Q: What does MS0 give for AgRu3Ti4 (Pmmm, no. 47) (on the lattice of Ti4Ru3Cu)?
A: The calculated band-gap energy is 0.00 eV.

Task: estimate the HSE06 hybrid DFT result for CdLiSeCl (R3m, no. 160).
Answer: calculated band-gap energy 2.55 eV

Task: estimate the r2SCAN meta-GGA result for Au2AgLi3At6 (P31m, no. 157).
Answer: harmonic average of the effective mass of holes over crystal directions 0.255 m0 and mixing enthalpy with respect to P3m1 LiAgAt2 and P3m1 LiAuAt2 2.471 meV per atom

Q: What does DFT-LDA give for Pb2SeBr2 (R-3m, no. 166)?
A: The cell volume per atom is 30.6 Å3/atom.

Q: What does r2SCAN+rVV10 give for SnAg2Cu2Sb (P4mm, no. 99)?
A: The formation enthalpy is 0.09 eV per atom.

Q: What does PET-OMat-S (machine-learned potential) give for Cu2ZnAu3Ni6 (C2/m, no. 12)?
A: The transverse wave speed c_T in a polycrystalline solid is 2.131 km s⁻¹ and the Debye temperature from elastic wave velocities is 304.0 K.

Q: What does HSE06 hybrid DFT give for CuCa (Cmcm, no. 63) (on the lattice of CaAu)?
A: The calculated band-gap energy is 0.00 eV.

Q: What does PET-OMat-S (machine-learned potential) give for SnSrS2 (Pm, no. 6)?
A: The cell volume per atom is 27.3 Å3/atom.